Simulation summary

We ran a mean-field microkinetic model on rev-vdW-DF2 (worse than guessing on published processes) on thermal atomic layer deposition of iridium on Ir(111) from alternating pulses of Ir(hfac)(CO)2 and HCHO (doses: 10 Pa for 2 s then 100 Pa for 10 s, with 5 s purges, hfac: hexafluoroacetylacetonate) (remark: this model missed its lab check; the model has no sink for the precursor's carbon, so any that stays limits growth; no growth of Ir, with solid C favoured; that may be false, as this functional puts deposition too far uphill) and found that its net GPC (Ir, 100 °C) is 0.00 atoms/nm² and its net GPC (Ir, 200 °C) is 0.11 atoms/nm².